Computed values

- Zr4W3Re5 (R-3m): r²SCAN density 14.36 g/cm³, energy above competing phases 12 meV/atom, cohesive energy 7.34 eV/atom, states at Fermi level 0.78 per eV per atom
- TaS2 (P63mc): r²SCAN+rVV10 barrier to sliding 1.48 meV/Å², barrier to sliding, at the harder gap if there are two 1.48 meV/Å²
- ZrTaN2 (P63/mmc): r²SCAN net moment 0.0 μB per atom
- Mn2FeRh3 (P-3m1): r²SCAN bulk modulus 198 GPa
- Sr3Pd15Bi2 (P4/mmm): r²SCAN energy of formation -0.3 eV per atom
- Sr8Hf3Ge5O24 (I4/mmm): an optimally tuned hybrid (PBE-based) tuned share of exact exchange at short range 26.3 %, spread of the Wannier function that it's tuned on 1.09 Å²
- BeAl2SiO6 (P21/c): r²SCAN bulk modulus 216 GPa
- Hf3Co2CuInSb2 (021) surface (Imm2), without spin polarization: r²SCAN (remark: may be polar) surface energy 1.9 J/m²
- Ga2GeSe4 (P-3m1): r²SCAN+D4 net moment 0.0 μB per atom
- Ta5Si3B (P63/mcm): r²SCAN density 12.69 g/cm³, energy above competing phases 10 meV/atom, cohesive energy 7.34 eV/atom, states at Fermi level 0.39 per eV per atom
- MgAl2O4 (Pnma): r²SCAN shear modulus 94 GPa, Young's modulus 235 GPa [experimental value: MgAl2O4 (spinel, Fd-3m): shear modulus = 108.3 GPa (298 K), Young's modulus = 240 GPa (ceramic, sintered, 3-10% porosity)]
- BeSiN2 (Pna21): GW (G0W0 from r²SCAN) computed band gap 7.6 eV
- Mg4NbV4P15O48 (P1): r²SCAN+U shear modulus 42 GPa, Young's modulus 103 GPa
- GeTa4Mo4Se15 (Cm): r²SCAN density 7.24 g/cm³, energy above competing phases 74 meV/atom, cohesive energy 4.74 eV/atom, states at Fermi level 0.16 per eV per atom
- NiTi(PO4)2 (P21/m): r²SCAN+U volume 11 Å³ per atom
- ScMg2 (P-3m1): r²SCAN energy of formation 0.0 eV per atom